Mg3Ga2O4 [R-3m] by DFT-r2SCAN -> ΔHf -2.19 eV per atom
BaCaAuAs2 [C2/m], NM calculation by DFT-r2SCAN -> mass density 6.53 g/cc, cohesive energy Ec 3.71 eV per atom, DOS at EF 0.034 per eV per atom
HgTe (mercury telluride) [P4_2/mnm], (100) face by r²SCAN+rVV10 -> ionization potential 5.16 eV; vs experiment: HgTe (F-43m): ionisation energy = 5.5 eV (photoelectric threshold)
rhombohedral Sb2Te3 [R-3m] by G₀W₀@HSE06 with spin-orbit coupling -> E_inv (G0W0, negative for inverted bands) 0.08 eV, class margin from G₀W₀ quasiparticle energies 0.08 eV
SrI2 (strontium iodide) [Pnnm] by DFT-r2SCAN -> mass density 3.96 g/cc, cohesive energy Ec 3.38 eV per atom; vs experiment: SrI2 (Pbca): density = 4.55 g/cm³, cohesive energy = 3.23 eV per atom (heats of formation)
CrFeGe [P-62m] by DFT-r2SCAN -> largest atom-resolved magnetic moment 2.98 μ_B, μ_0M_s 0.00 T, absolute spin polarisation at the Fermi level 0.00 %, E(lowest non-FM order) − E(FM) -52 meV per magnetic atom
Sc4AlN5 [Pmn21] by DFT-r2SCAN -> mass density 4.11 g/cc, E_compound − E_competing phases 35 meV/atom
Li3BiO4(110) slab [P4_2/mnm] by DFT-r2SCAN -> ionization potential 6.45 eV
AgHgBr3 [Pmn21] by DFT-HSE06 -> theoretical minimum direct energy gap 2.03 eV
MgNpRuO6 [P-31c] by DFT-r2SCAN (remark: the magnetic order is undecided) -> net magnetization 0.00 Bohr magnetons per atom
FeNb4Te4 [Ibam] by r²SCAN+rVV10 (remark: the magnetic order is undecided) -> largest atom-resolved magnetic moment 1.78 μ_B, μ_0M_s 0.00 T, absolute spin polarisation at the Fermi level 0.00 %, E(lowest non-FM order) − E(FM) -2 meV per magnetic atom
NiAu2ZrO4 [Pm] by r²SCAN+U (remark: the magnetic order is undecided) -> net magnetization 0.19 Bohr magnetons per atom
Y3FeO6 [Cmc2_1] by r²SCAN+U -> net magnetization 0.50 Bohr magnetons per atom
Mn2Co4GeP [I41/amd] by DFT-r2SCAN -> mass density 8.35 g/cc, E_compound − E_competing phases 54 meV/atom, cohesive energy Ec 4.40 eV per atom, DOS at EF 0.24 per eV per atom
TaNbSi2N6 [C2/c] by PET-MAD, harmonic, on a structure that the potential relaxed and DFT didn't -> wavenumber of the lowest-lying q = 0 optical phonon computed with an ML potential (negative for an unstable mode) 94 cm⁻¹, maximum phonon frequency at Γ from a machine-learned interatomic potential (no NAC) 1051 cm⁻¹, MLIP-predicted frequency of the softest cell-doubling mode (negative for an unstable mode) 67 cm⁻¹, most negative phonon frequency (MLIP, 0 if no imaginary modes) 0 cm⁻¹, MLIP maximum phonon frequency 1092 cm⁻¹, first moment of the normalised phonon DOS from a machine-learned potential 497 cm⁻¹
Heusler Co2MnSi(331) slab by DFT-r2SCAN -> E_surf 2.65 J/m2